[TASK] interstitial O near the interface of amorphous ZrO2 on amorphous Al2O3, 5.1 Å into the amorphous Al2O3 from interface 2, bonded to 2 O at charge +2, bonded to 3 Al at charge -2 (remark: one site in one model; shallow levels aren't counted; the defect moves or rebonds away from this site; its depth differs with its charge): thermodynamically stable charge state with E_F at the valence band maximum of amorphous ZrO2 = 2 e, equilibrium charge state at E_F = E_C in a-ZrO2 = -2 e